With ωB97M-V//ωB97X-D3(BJ), we obtain for gaseous Zr(SMe)4 (name: tetrakis(methanethiolato)zirconium) (remark: not checked against measurements) a vertical ionization energy of 8.83 eV, an adiabatic ionization energy of 8.13 eV, a vertical electron affinity of 0.80 eV, an adiabatic electron affinity of 1.36 eV and an anion vertical detachment energy of 1.60 eV.
With r²SCAN-D4//ωB97X-D3(BJ), we obtain for gaseous VCl3(NCO) (name: trichloro(isocyanato)vanadium) (remark: not checked against measurements) a vertical ionization energy of 8.69 eV, an adiabatic ionization energy of 8.53 eV, a vertical electron affinity of 3.04 eV, an adiabatic electron affinity of 3.58 eV and an anion vertical detachment energy of 3.94 eV.
With ωB97M-V//ωB97X-D3(BJ), we obtain for gaseous MgCl(NH2) (name: amidochloromagnesium) (remark: not checked against measurements) a vertical ionization energy of 9.26 eV, an adiabatic ionization energy of 8.97 eV, a vertical electron affinity of 0.08 eV, an adiabatic electron affinity of 0.49 eV and an anion vertical detachment energy of 1.17 eV.
Calculations on gaseous ZnMe2(NH3) (name: amminedimethylzinc) with B2GP-PLYP-D3(BJ)//ωB97X-D3(BJ) (remark: not checked against measurements) yield a vertical ionization energy of 8.55 eV and an adiabatic ionization energy of 7.66 eV.
Calculations on gaseous SF2 (name: sulfur difluoride) with CCSD(T)//ωB97X-D3(BJ) (remark: not checked against measurements) yield a vertical ionization energy of 10.29 eV and an anion vertical detachment energy of 3.20 eV.
Calculations on gaseous GeH3(vinyl) (name: vinylgermane) with CCSD(T)//ωB97X-D3(BJ) (remark: not checked against measurements) yield a vertical ionization energy of 10.39 eV and an adiabatic ionization energy of 9.77 eV.
Calculations on gaseous Mg(O2CH) (name: (formato)magnesium) with CCSD(T)//ωB97X-D3(BJ) (remark: not checked against measurements) yield a vertical ionization energy of 7.10 eV, an adiabatic ionization energy of 6.93 eV, a vertical electron affinity of 0.92 eV, an adiabatic electron affinity of 1.05 eV and an anion vertical detachment energy of 1.26 eV.
Calculations on gaseous TiCl2(OH) (name: dichloro(hydroxo)titanium) with B2GP-PLYP-D3(BJ)//ωB97X-D3(BJ) (remark: not checked against measurements) yield a vertical ionization energy of 8.59 eV, an adiabatic ionization energy of 8.36 eV and a vertical electron affinity of 0.91 eV.
Calculations on gaseous GeMeEt (name: ethyl(methyl)germanium) with PBE0-D3(BJ)//ωB97X-D3(BJ) (remark: not checked against measurements) yield a vertical ionization energy of 8.00 eV, an adiabatic ionization energy of 7.57 eV, a vertical electron affinity of 0.51 eV, an adiabatic electron affinity of 0.63 eV and an anion vertical detachment energy of 0.66 eV.
Calculations on gaseous BiPh2 (name: diphenylbismuth) with r²SCAN-D4//ωB97X-D3(BJ) (remark: not checked against measurements) yield a vertical ionization energy of 6.71 eV, an adiabatic ionization energy of 6.67 eV, a vertical electron affinity of 1.36 eV, an adiabatic electron affinity of 1.47 eV and an anion vertical detachment energy of 1.45 eV.
Calculations on gaseous SiFCl (name: chlorofluorosilylene) with B2GP-PLYP-D3(BJ)//ωB97X-D3(BJ) yield a vertical ionization energy of 10.44 eV, an adiabatic ionization energy of 9.99 eV and an adiabatic electron affinity of 0.75 eV.
Calculations on gaseous AlH2(SiMe3) (name: dihydrido(trimethylsilyl)aluminium) with CCSD(T)//ωB97X-D3(BJ) (remark: not checked against measurements) yield a vertical ionization energy of 8.88 eV, an adiabatic ionization energy of 8.02 eV, a vertical electron affinity of 0.42 eV, an adiabatic electron affinity of 0.69 eV and an anion vertical detachment energy of 1.22 eV.
With ωB97M-V//ωB97X-D3(BJ), we obtain for gaseous GeMe3(OCH2CF3) (name: trimethyl(2,2,2-trifluoroethoxy)germane) (remark: not checked against measurements) a vertical ionization energy of 9.85 eV and an adiabatic ionization energy of 9.25 eV.
Calculations on gaseous BCl2 (name: boron dichloride) with CCSD(T)//ωB97X-D3(BJ) (remark: not checked against measurements) yield a vertical ionization energy of 8.77 eV, a vertical electron affinity of 0.75 eV, an adiabatic electron affinity of 1.43 eV and an anion vertical detachment energy of 2.21 eV.
With PBE0-D3(BJ)//ωB97X-D3(BJ), we obtain for gaseous LaMe2 (name: dimethyllanthanum) (remark: not checked against measurements) a vertical ionization energy of 5.35 eV, an adiabatic ionization energy of 5.21 eV, a vertical electron affinity of 0.68 eV, an adiabatic electron affinity of 0.71 eV and an anion vertical detachment energy of 0.72 eV.
With r²SCAN-D4//ωB97X-D3(BJ), we obtain for gaseous tBuCl (name: tert-butyl chloride) (remark: this method's mean absolute error is over its lab check's limit) a vertical ionization energy of 10.34 eV.
Calculations on gaseous Si(vinyl)3 (name: trivinylsilicon) with ωB97M-V//ωB97X-D3(BJ) (remark: not checked against measurements) yield a vertical ionization energy of 6.56 eV, an adiabatic ionization energy of 5.92 eV, a vertical electron affinity of 0.80 eV, an adiabatic electron affinity of 1.35 eV and an anion vertical detachment energy of 1.89 eV.
Calculations on gaseous C2Cl4 (name: tetrachloroethylene) with PBE0-D3(BJ)//ωB97X-D3(BJ) yield a vertical ionization energy of 9.22 eV and an adiabatic ionization energy of 8.93 eV.
With r²SCAN-D4//ωB97X-D3(BJ), we obtain for gaseous AlCl3(C2H4) (name: trichloro(ethylene)aluminium) (remark: not checked against measurements) a vertical ionization energy of 10.46 eV, a vertical electron affinity of 0.22 eV, an adiabatic electron affinity of 2.02 eV and an anion vertical detachment energy of 3.19 eV.
Calculations on gaseous RuF(CO)2 (name: dicarbonylfluororuthenium) with ωB97M-V//ωB97X-D3(BJ) (remark: not checked against measurements) yield a vertical ionization energy of 9.77 eV, a vertical electron affinity of 2.19 eV and an anion vertical detachment energy of 2.61 eV.
Calculations on gaseous In(dmae) (name: (2-dimethylaminoethoxo)indium) with PBE0-D3(BJ)//ωB97X-D3(BJ) (remark: not checked against measurements) yield a vertical ionization energy of 7.59 eV and an adiabatic ionization energy of 7.47 eV.
With ωB97M-V//ωB97X-D3(BJ), we obtain for gaseous CHFBr (name: bromofluoromethyl radical) (remark: not checked against measurements) a vertical ionization energy of 8.99 eV, a vertical electron affinity of 0.24 eV, an adiabatic electron affinity of 1.39 eV and an anion vertical detachment energy of 2.62 eV.
Calculations on gaseous HfCpMe3 (name: (cyclopentadienyl)trimethylhafnium) with ωB97M-V//ωB97X-D3(BJ) (remark: not checked against measurements) yield a vertical ionization energy of 9.05 eV and an adiabatic ionization energy of 8.40 eV.
With r²SCAN-D4//ωB97X-D3(BJ), we obtain for gaseous AlHF2 (name: difluorohydridoaluminium) (remark: this method's mean absolute error is over its lab check's limit) a vertical ionization energy of 12.73 eV.